Mg3CdSe4 (space group P-43m, No. 215), point defect Ag_i by r²SCAN+rVV10 => relaxation volume of one Ag interstitial 23.2 Å^3, net spin moment change of the simulation cell after inserting one silver atom 0.00 μB
SrGe4O9 (space group P321, No. 150), point defect Ag_i by r2SCAN => relaxation volume of one Ag interstitial 15.3 Å^3, net spin moment change of the simulation cell after inserting one silver atom 0.00 μB
Mg2Sn2As3P (space group C2, No. 5), point defect Ag_i by r²SCAN+rVV10 => relaxation volume of one Ag interstitial 22.4 Å^3, net spin moment change of the simulation cell after inserting one silver atom 0.00 μB
MgCdZn2Se4 (space group I-42m, No. 121), point defect Ag_i by r²SCAN+rVV10 => relaxation volume of one Ag interstitial 21.4 Å^3, net spin moment change of the simulation cell after inserting one silver atom 0.00 μB
BaB4S7 (space group Pmn21, No. 31), point defect Ag_i by r²SCAN+rVV10 => relaxation volume of one Ag interstitial 25.0 Å^3, net spin moment change of the simulation cell after inserting one silver atom 0.00 μB
MgCdTe2 (space group P-4m2, No. 115), point defect Ag_i by r²SCAN+rVV10 => relaxation volume of one Ag interstitial 17.8 Å^3, net spin moment change of the simulation cell after inserting one silver atom 0.00 μB
β-PtO2, point defect Ag_i by r2SCAN => relaxation volume of one Ag interstitial 20.3 Å^3, net spin moment change of the simulation cell after inserting one silver atom 0.00 μB
Ba4(CN2)N2 (space group Pnma, No. 62), point defect Ag_i by r2SCAN => relaxation volume of one Ag interstitial 59.0 Å^3, net spin moment change of the simulation cell after inserting one silver atom 0.00 μB
orthorhombic perovskite GdGaO3, point defect Ag_i by r2SCAN => relaxation volume of one Ag interstitial 32.0 Å^3, net spin moment change of the simulation cell after inserting one silver atom 1 μB
Cd5TeSe4 (space group P3m1, No. 156), point defect Ag_i by r²SCAN+rVV10 => relaxation volume of one Ag interstitial 15.1 Å^3, net spin moment change of the simulation cell after inserting one silver atom 0.00 μB